r2SCAN+rVV10 gives a single adatom of Si on a one-layer-thick MoTe2 sheet (remark: functionals disagree on its spin) a distance to the nearest Te atom (at its lowest site) of 2.54 Å, a height above the clean surface's outermost atom (at its lowest site) of 2.46 Å, a Bader charge (at its lowest site) of 0.16 e and a magnitude of its Hirshfeld spin moment (at its lowest site) of 1.32 μB.